Calculated properties

β-Ga2O3 (space group C2/m) doped with 3.2×10²¹ cm⁻³ Y (8.33% substitution on the Ga sublattice), periodic supercell, dopant charge state q = 0, site next to 6 O, undoped r2SCAN cell parameters, SOC not included by HSE06 on r2SCAN geometries (remark: not checked against measurements) => band velocity relative to the undoped band's (corrected for the array's band folding, conduction band, at the level that one electron per dopant would reach) 0.99, spectral weight kept by the unfolded band (conduction band, at the level that one electron per dopant would reach) 87 %, share of the band on Y (conduction band, at the level that one electron per dopant would reach) 2.3 %, share of the band on the replaced atom before doping (conduction band, at the level that one electron per dopant would reach) 4.1 %
a-InGaZnO (In:Ga:Zn = 1:4:1), O atom (bonded to 2 Ga and 1 Zn; 3.44 Å from the defect) at interstitial H (charge -1; as a hydroxyl; nearest metals Ga at 2.4 Å, Zn at 2.4 Å, Ga at 2.5 Å, Ga at 2.5 Å and In at 2.8 Å) by HSE06 on r2SCAN geometries (remark: such values missed their lab check; a learned potential made the glass; metals trap two of the electrons, and in HSE06 such forms are almost never as stable as charge +1) => quadrupole coupling C_Q of ¹⁷O 5.37 MHz
silanol-terminated SiO2 (α-cristobalite, (101) face) with 4.9 single ≡Si–OH sites per nm², V atom (in Cl2HOV; bonded to O and 2 Cl, and to O of the surface) of the adsorbed product of the step O-VCl3* + H2O → O-VCl2(OH)* + HCl (earlier: VCl4 binds at O-H and loses Cl as HCl), surface coverage 0.61 nm⁻² by HSE06 ΔSCF on r2SCAN+rVV10 geometries (remark: not checked against measurements; the product may have lower forms; less sure, as electrons probably drifted into a level that the hole pulls down; about the mean of a spin-split line; less sure for a transition metal in a compound) => core-level V 2p3/2 binding-energy shift (relative to V bonded to O and 3 Cl in gaseous VOCl3) -1.90 eV
Ag/o-Hf0.5Zr0.5O2/Ag stack in short circuit ((001)-oriented Pca2_1 film, (111)-oriented metal), 8 cation planes thick, ordered alloy, fcc Ag strained to fit the film, abrupt single-domain model, polarization counted from cubic fluorite, polarized from bottom to top, with one O moved from the film's outermost layer into the electrode at the bottom interface, one per 79 Å², neutral cell by r2SCAN+rVV10 (remark: not checked against measurements) => distance from the emptied site to the nearest Zr (after relaxation) 1.78 Å, distance from the emptied site to the nearest Ag (after relaxation) 1.76 Å, distance from the moved O to the nearest Ag (after relaxation) 2.26 Å
pristine RuAl (110) facet, C atom (bonded to H, 2 C and Ru; C-C 1.42 to 1.43 Å, C-Ru 2.22 Å; one of 3 alike) of intact adsorbed Ru(EtCp)2, surface coverage 1.00 nm⁻² by PBEsol ΔSCF on r2SCAN+rVV10 geometries (remark: not checked against measurements; partly dissociated, with a bond stretched by over 18%; at best metastable, as a reacted form is lower; a charge-transfer final state, so the main line may lie higher) => core-level C 1s binding-energy shift (relative to C bonded to H, 2 C and Ru in gaseous Ru(EtCp)2, a mean over 3 such atoms, after adding the adsorbate-free surface's work function) -0.23 eV
a single Rh adatom at a B step (with a triangular microfacet) of Pt(111) by transition-state theory on r2SCAN+rVV10 with PBEsol's prefactor (remark: this method missed its lab check on barriers; functionals disagree on its spin; the slab's magnetism may be an artefact) => rate per path of hopping on the terrace (25 °C) 1.1e+09 s⁻¹, rate per path of hopping on the terrace (100 °C) 5.3e+09 s⁻¹, rate per path of hopping on the terrace (250 °C) 3.1e+10 s⁻¹, rate per path of hopping on the terrace (400 °C) 8.3e+10 s⁻¹
NaCl [Fm-3m], under (110)[1-10] shear, all other stress components relaxed by r²SCAN (remark: past the first instability in r2SCAN) => strain energy (at 14.9% shear strain) 32.2 meV/atom, strain energy (at 15.8% shear strain) 35.6 meV/atom, strain energy (at 16.6% shear strain) 39.0 meV/atom, strain energy (at 17.5% shear strain) 42.4 meV/atom, strain energy (at 18.4% shear strain) 46.0 meV/atom, strain energy (at 19.2% shear strain) 49.5 meV/atom
Si, bismuth substitutional (BiSi), charge 0, spin 1/2, about Td symmetry, nucleus: Si with 4 Si at 2.36 Å, 6.8 Å from the atom with the most spin, mean of 4 alike by DD-PBE0 on HSE06 geometries (remark: the cell is far too small for this state) => net spin on the atom (in its Voronoi cell) 0.002 electrons
bare (100)-oriented copper surface, W atom (in Cl4W; bonded to 4 Cl, and to 3 Cu of the surface) of the adsorbed product of the step WCl5 → WCl4* + Cl*, surface coverage 0.99 nm⁻² by PBEsol ΔSCF on r2SCAN+rVV10 geometries (remark: not checked against measurements; may be in another magnetic state; the product may have lower forms; less sure for a transition metal in a compound) => core-level W 4f7/2 binding-energy shift (relative to W bonded to 6 F in gaseous WF6, after adding the adsorbate-free surface's work function) -8.83 eV
alpha-Al2O3 [R-3c], Si on Al's site next to Zn on Al's site, charge +1, spin 1/2, about C1 symmetry, nucleus: Si with 6 O at 1.73 to 1.88 Å, part of the defect, 3.23 Å from the atom with the most spin by HSE (remark: the isotropic part lacks core polarization) => isotropic ²⁹Si hyperfine coupling a 1.41 MHz, axial ²⁹Si hyperfine coupling b (A∥ = a + 2b) -0.18 MHz
amorphous InGaZnO4 surface with 6.9 OH groups per nm², band of the bend of OH bonded to Ga and In (mixed with the Si-O stretch of O bonded to Ga and Si; the higher in wavenumber of 2 such; one mode per cell) at the reacting site after the step O-SiH2(NHtBu)* + H2O → O-SiH2(OH)* + tBuNH2 (earlier: SiH2(NHtBu)2 binds at O-H and loses NHtBu as tBuNH2), cell area 1.2 nm² by GGA-PBEsol (remark: not checked against measurements; one small patch, and a learned potential made the glass; the product may have lower forms) => infrared intensity (per cell, field normal to the surface) 16 km/mol
a single Sb adatom at an A step (with a square microfacet) of Pd(111) by GGA-PBEsol (remark: not checked against measurements) => adsorption energy at the step's foot, from the free atom (negative if bound) -5.923 eV
Pd2Si [P-62m], interstitial iridium (Ir(i)) by optB86b-vdW on r2SCAN geometries (remark: not checked against measurements; it pushes an atom of Pd off its site) => solution energy (against bulk Ir) 0.71 eV
cubic Y2O3 [Ia-3], Zr on Y's site next to interstitial H, charge -1, C1 symmetry, local vibrational mode: the 2nd highest of 3 by r²SCAN => harmonic wavenumber 1116 cm-1, harmonic wavenumber (D in place of the defect's H) 802 cm-1
AlN, hafnium-zinc pair (HfAl–ZnAl), Q = -1, S = 1/2, point group ~Cs by PBEsol on HSE06 geometries => net spin on all the Al atoms 0.38 electrons, net spin on all the Hf atoms 0.26 electrons, net spin on all the N atoms 0.35 electrons, net spin on all the Zn atoms 0.00 electrons
an extra La atom in amorphous MgAl2O4, charge +3, Fermi level at mid-gap, mean over cells' lowest sites by PBEsol on r2SCAN geometries (remark: not checked against measurements; a learned potential made the glass) => solution energy (against bulk La) -3.36 eV, solution energy (against a free La atom) -8.10 eV